La2Co2NiPt [Pmma, #51], 1:1 superlattice; PET-OMat-S (machine-learned potential); shear modulus (Hill average): 27.38 GPa; Young's modulus (Hill average): 74.52 GPa; Poisson's ratio (Hill average): 0.361; longitudinal speed of sound in a polycrystal: 3.764 km/s; transverse speed of sound in a polycrystal: 1.756 km/s; elastic Debye temperature: 216.0 K
Sc2C (discandium carbide) [Fd-3m, #227]; AM05; density of states within about 0.4 eV of the Fermi level: 0.793 states/eV per atom